Computed values

hybrid DFT (HSE06) run on (110)-oriented AuLa2Ge surface (space group #225), 5.3 Å thick layer (remark: doubtful: it includes the strain energy of another functional's geometry) finished: surface energy = 0.77 J/m2
hybrid DFT (HSE06) run on Fe4CoAl2 (space group R-3m), (0001) surface, 11.5 Å film (remark: doubtful: it includes the strain energy of another functional's geometry) finished: surface energy = 2.69 J/m2
hybrid DFT (HSE06) run on (11-20)-oriented ordered Sr0.5Ca0.5ZnSi surface (space group #164), 4.2 Å thick layer (remark: doubtful: it includes the strain energy of another functional's geometry) finished: surface energy = 0.98 J/m2
DFT (PBEsol) run on AlB2P2As (space group I-4m2), (100) surface, 6.9 Å film finished: surface energy = 1.22 J/m2
vdW-DF2 run on Ca2CdBi2 (space group Cmc21), (100) surface, 7.1 Å film (remark: doubtful: it includes the strain energy of another functional's geometry) finished: surface energy = 0.59 J/m2
MS-B86bl run on (001)-oriented AlAu2 surface (space group #62), 17.7 Å thick layer (remark: doubtful: it includes the strain energy of another functional's geometry) finished: surface energy = 1.27 J/m2
hybrid DFT (HSE06) run on (11-20)-oriented NbTaHf surface (space group #156), 4.7 Å thick layer (remark: doubtful: it includes the strain energy of another functional's geometry) finished: surface energy = 2.14 J/m2
DFT (r2SCAN) run on (100)-oriented RbHS surface (space group #63), 9.8 Å thick layer finished: surface energy = 0.20 J/m2
DFT (PBEsol) run on (110)-oriented Zn2Ni3La surface (space group #63), 18.4 Å thick layer finished: surface energy = 1.43 J/m2
DFT (LDA) run on (100)-oriented Cu2Y2O5 surface (space group #12), 11.5 Å thick layer (remark: doubtful: it includes the strain energy of another functional's geometry) finished: surface energy = 0.90 J/m2
r2SCAN+SOC run on (100)-oriented AuPt surface (space group #65), 9.7 Å thick layer finished: surface energy = 1.91 J/m2
hybrid DFT (HSE06) run on Rh2Co (space group P-3m1), (10-10) surface, 4.6 Å film (remark: doubtful: it includes the strain energy of another functional's geometry) finished: surface energy = 1.97 J/m2